First-principles data

Q: What does HSE give for Ba2GeAs2 [P21/c, #14]?
A: The theoretical widest DOS gap near the Fermi level EF is 0.928 eV and the theoretical E_LUMO − E_HOMO is 0.928 eV.

Task: estimate the LDA result for a neutral Ga monovacancy (site 5 of 6) in Ga8N7P [Cm, #8] (32-atom cell, from the pure elements) (remark: doubtful: it includes the strain energy of another functional's geometry).
Answer: energy of formation 6.91 eV

Task: estimate the r²SCAN result for the (11-20) facet of Al2Ga3N3P2 [R3m, #160] (6.8 Å film).
Answer: γ_surf 0.67 J m-2

Task: estimate the PET-OMAD-S (machine-learned potential) result for a K dopant on a Na site in Hf2NaN3 [P-3m1, #164] (1 in 4).
Answer: energy of substitution 0.59 eV

Task: estimate the HSE result for the (100) facet of SnCs2Cl3Br [I4mm, #107] (5.5 Å film).
Answer: ionization potential (IP) 5.36 eV

Task: estimate the r²SCAN result for a neutral O vacancy in La3YO6 [P-6m2] (30-atom cell) (remark: doubtful: the moment doesn't fit the electron count, so bands are partly filled on this k-mesh).
Answer: cell spin magnetic moment 0.979 μB and max. atomic spin moment ms 0.046 μB

Q: What does CHGNet 0.3.0+D3(BJ) (machine-learned potential) give for Ga6In3As8Te [Cm, #8] (close pair)?
A: The pairwise interaction energy ΔE_int (positive = repulsive) is 0.060 eV.

Q: What does r²SCAN give for a Sc dopant on a Cu site in CuAu I (1 in 16)?
A: The cell parameter a is 2.937 Å, the unit-cell edge length c is 3.431 Å, the mean distance between the dopant and its 12 nearest neighbours is 2.821 Å and the relative change in volume per atom is 1.898 %.